DFT results

According to r2SCAN meta-GGA, Nb$_{2}$Ni intermetallic (P4/nmm) has a theoretical density of 8.704 g cm⁻³, a mean nearest-neighbor separation of 2.667 Å, a cell length a of 3.222 Å, a c-axis length of 8.986 Å and an average of the 14 shortest interatomic distances from the Ni site of 2.823 Å.